Compound & Symmetry & Functional & Energy of formation [eV/atom] \\
\hline
Zr$_{5}$CoBi$_{3}$ & P6$_{3}$/mcm & r2SCAN meta-GGA & -0.45 \\
Ba$_{2}$MnSe$_{3}$ & Pnma & r2SCAN+rVV10 & -1.94 \\
Rb4AmF10 & C2/m & r2SCAN meta-GGA & -2.88 \\
LaTbS$_{3}$ & Pnma & r2SCAN meta-GGA & -2.48 \\
La$_{5}$Si$_{2}$C$_{2}$ & Pbam & r2SCAN meta-GGA & -0.55 \\
ScMo$_{2}$Al & F-43m & r2SCAN meta-GGA & -0.20 \\
Zr$_{3}$Cu$_{3}$Zn$_{8}$ & Immm & r2SCAN meta-GGA & -0.24 \\
Pd$_{3}$GeBi$_{2}$ & Cmc2$_{1}$ & r2SCAN meta-GGA & -0.33 \\